Calculated properties

AM05 run on La₃Co(001) (space group No. 62), 9.7-Å-thick slab finished: D(E) averaged from about 0.2 eV below to about 0.2 eV above E_F = 1.375 states/eV per atom
HSE run on HfZrCoAs(001) (space group No. 11), 14.0-Å-thick slab finished: D(E) averaged from about 0.2 eV below to about 0.2 eV above E_F = 0.463 states/eV per atom
r²SCAN run on wilkmanite (Ni3Se4) (space group C2/m) finished: D(E) averaged from about 0.2 eV below to about 0.2 eV above E_F = 0.551 states/eV per atom
MS0 run on Y₂NiSi₂, (001)-oriented slab, thickness ≈ 9 Å, indices referred to the ordered cell, Lu substituted for the outermost Y finished: D(E) averaged from about 0.2 eV below to about 0.2 eV above E_F = 0.377 states/eV per atom
GGA-PBEsol run on PtPdNi₂, (112̄0)-oriented slab, t ≈ 8 Å, outermost Pd atoms replaced with Co finished: D(E) averaged from about 0.2 eV below to about 0.2 eV above E_F = 1.577 states/eV per atom, near-E_F spin polarization = -72.66 %, maximum spin magnetic moment on a single atom = 2.110 Bohr magnetons
r²SCAN run on CaScSe2, (100) film, about 8 Å thick ({110} on the underlying cubic axes) finished: D(E) averaged from about 0.2 eV below to about 0.2 eV above E_F = 0.424 states/eV per atom
rMS-RPBEl run on GeTiTe₃ (space group No. 148), free-standing 2D crystal, 1L finished: D(E) averaged from about 0.2 eV below to about 0.2 eV above E_F = 0.634 states/eV per atom, maximum spin magnetic moment on a single atom = 0.539 Bohr magnetons
HISS run on SrAg₂Al₂(100) (space group No. 139), 8.7-Å-thick slab (remark: doubtful) finished: D(E) averaged from about 0.2 eV below to about 0.2 eV above E_F = 0.456 states/eV per atom
HSE run on Ag₂Cu₇(001) (space group No. 139), 15.2-Å-thick slab finished: D(E) averaged from about 0.2 eV below to about 0.2 eV above E_F = 0.237 states/eV per atom
r2SCAN+D3(BJ) run on Bi2Te3-type indium(III) telluride (space group No. 166) finished: D(E) averaged from about 0.2 eV below to about 0.2 eV above E_F = 0.231 states/eV per atom
HSE12s run on Mn₄AuC₂As(112̄0) (space group No. 187), 7.4-Å-thick slab finished: D(E) averaged from about 0.2 eV below to about 0.2 eV above E_F = 0.287 states/eV per atom, near-E_F spin polarization = 7.08 %, maximum spin magnetic moment on a single atom = 3.956 Bohr magnetons
r²SCAN run on Au₅Zn₄Ge(101) (space group No. 123), 12.5-Å-thick slab finished: D(E) averaged from about 0.2 eV below to about 0.2 eV above E_F = 0.258 states/eV per atom
HSE run on ZrNb₂CrC₄ (space group No. 160) finished: D(E) averaged from about 0.2 eV below to about 0.2 eV above E_F = 0.187 states/eV per atom, near-E_F spin polarization = 4.66 %, maximum spin magnetic moment on a single atom = 2.369 Bohr magnetons
HISS run on V7Mo2 (space group C2/m) finished: D(E) averaged from about 0.2 eV below to about 0.2 eV above E_F = 1.010 states/eV per atom
HSE12s run on TaNbW₆(010) (space group No. 44), 11.2-Å-thick slab finished: D(E) averaged from about 0.2 eV below to about 0.2 eV above E_F = 0.467 states/eV per atom
HSE run on RhCo₃(0001) (space group No. 194), 4.1-Å-thick slab (remark: doubtful: the cells may be in different spin or electronic states, so their differences needn't come from the stated change) finished: D(E) averaged from about 0.2 eV below to about 0.2 eV above E_F = 0.444 states/eV per atom, near-E_F spin polarization = -39.54 %, maximum spin magnetic moment on a single atom = 2.272 Bohr magnetons